## Ni2Cd3 [P-3m1]
r2SCAN results
mean atomic volume: 17.2 Å^3/atom

## orthorhombic Al₃P₂As [C222], at p = 1.5 GPa
PBEsol results
remark: without LO-TO splitting
highest-frequency Γ mode without LO–TO splitting: 444 cm⁻¹

## tetragonal Ti₄MoCu₃ [P4/mmm]
r2SCAN results
remark: without LO-TO splitting
highest-frequency Γ mode without LO–TO splitting: 276 cm⁻¹

## RbLiHgTe [F-43m]
PET-OMat-S (machine-learned potential) results
remark: without LO-TO splitting
highest-frequency Γ mode without LO–TO splitting: 109 cm⁻¹

## monoclinic ordered AlP₀.₅Sb₀.₅ [Cm]
HSE06 results
calculated smallest valence-to-conduction band gap at the same k-point: 1.522 eV

## rhombohedral NbSi₃CGe₃ [R3m]
PET-OMat-S (machine-learned potential) results
E_f: 0.23 eV/atom

## LaYSn2 [P4/mmm]
HSE06 results
lowest q = 0 optical phonon frequency ν_opt (minus sign if imaginary): 51.81 cm⁻¹

## orthorhombic K₃RbPd₂H₄ [Amm2]
DD-RSH-CAM results
calculated band gap: 2.03 eV

## tetragonal HfLiNi [I4mm]
PBEsol results
⟨ρλ⟩ (orientational average): 15.58 10⁻¹⁶ Ω m²
resistivity–mean free path product in the basal plane: 14.57 10⁻¹⁶ Ω m²
ρ_0 × λ (∥ c): 18.09 10⁻¹⁶ Ω m²
ν_H: 0.302
aggregate compressional wave velocity V_P: 3.816 km s⁻¹
transverse sound velocity v_t of the polycrystalline aggregate: 2.033 km s⁻¹

## Cs3TaS2Se2 [Fmm2], +2% biaxial strain in the (001) plane, other dimensions held
MACE-MPA-0 (machine-learned potential) results
strain energy per atom: 3.222 meV/atom
average in-plane stress (tensile positive): 0.609 GPa

## chalcopyrite ZnSiAs2 [I-42d], at 1.5 GPa
SevenNet-0 (machine-learned potential) results
mean atomic volume: 21.9 Å^3/atom

## Ca2RhZn3 [R-3m]
r2SCAN results
electrical resistivity at 300 K: 26.6 μΩ cm

## Bi2Se2IBr [Pm], +1.6% uniaxial strain along [001]
HSE06+D3 results
longest I bond length in the first coordination shell: 3.333 angstrom
average transverse strain: -0.607 %

## Cd3HgTe4 [R3m], at 1 GPa
PBEsol results
mean atomic volume: 33.5 Å^3/atom

## monoclinic Sr₃Al₂As₄ [C2/c], (100)-plane biaxial strain: -0.75%
HSE06 results
calculated band gap: 1.78 eV

## tetragonal TiRhZn [P4mm]
r2SCAN results
unit-cell parameter a: 2.989 angstrom
unit cell dimension c: 9.741 angstrom
ρ: 8.250 g/cm^3
mean distance to the closest neighbouring atom: 2.624 angstrom

## tetragonal ordered MnAl₀.₅In₀.₅ [P4/mmm]
optB88-vdW results
total magnetic moment per atom: 1.35 μ_B/atom

## orthorhombic RuRhPtAl₃ [Amm2], (001)-plane biaxial strain: -3%
HSE12 results
D(E) averaged from about 0.2 eV below to about 0.2 eV above E_F: 0.138 states/eV per atom
strain energy per atom: 34.20 meV/atom
average in-plane stress (tensile positive): -14.23 GPa

## Ir2NiAgAl4 [Cmmm]
HISS results
D(E) averaged from about 0.2 eV below to about 0.2 eV above E_F: 0.151 states/eV per atom

## orthorhombic Na₂AgCl₃ [Immm], (001)-plane biaxial strain: -2%
r2SCAN+rVV10 results
strain energy per atom: 3.071 meV/atom
average in-plane stress (tensile positive): -1.175 GPa

## tetragonal HfZr₂SiO₈ [I4̄2m], at p = 10 GPa
r2SCAN results
(V − V_0)/V_0: -3.878 %

## ceria (cerium dioxide) [Fm3̄m], (110)-plane biaxial strain: -4.5%
r2SCAN results
ε(0): 24.2
measured: unstrained CeO2 (Fm-3m): static permittivity 21.2 (293 K, at 0.5 to 1.5 MHz)

## cubic Rb₃VSe₄ [I4̄3m]
PET-OMat-S (machine-learned potential) results
remark: without LO-TO splitting
highest-frequency Γ mode without LO–TO splitting: 354 cm⁻¹

## RbAgTl2BrCl3 [Pm]
r2SCAN results
remark: doubtful
directionally averaged hole effective mass (harmonic mean): 1.944 m₀

## monoclinic Sn₅PbAs₆ [Cm]
PET-MAD-S 1.6+D3(BJ) (machine-learned potential) results
remark: without LO-TO splitting
highest-frequency Γ mode without LO–TO splitting: 234 cm⁻¹

## rhombohedral CoGa [R3̄m]
HSE06 results
calculated band gap: 0.00 eV

## hexagonal HfZrVN₃ [P6₃mc]
PET-OMat-S (machine-learned potential) results
G_H: 117.2 GPa
Young's modulus (Voigt–Reuss–Hill average): 306.6 GPa
C11: 449.6 GPa
C12: 152.4 GPa
C13: 169.1 GPa
C33: 523.4 GPa

## hexagonal YPt₃B₂ [P6/mmm]
HSE06 results
D(E) averaged from about 0.2 eV below to about 0.2 eV above E_F: 0.410 states/eV per atom

## trigonal ordered InAs₀.₂₅Sb₀.₇₅ [P3m1]
HSE06 results
E_f: -0.23 eV/atom

## orthorhombic Ag₂GaAlO₄ [Pmma]
PBEsol results
remark: doubtful
ε(0): 11.1

## Sc4HfZrN4 [C2/m]
TPSS results
remark: doubtful: it includes the strain energy of another functional's geometry
alloy formation enthalpy from the Immm parent compounds Sc₂ZrN₂ and Sc₂HfN₂: -0.087 meV/atom

## trigonal Mg₂Cd₄S₃Se₃ [P3m1], (0001)-plane biaxial strain: -1%
LDA results
strain energy per atom: 1.519 meV/atom
average in-plane stress (tensile positive): -0.951 GPa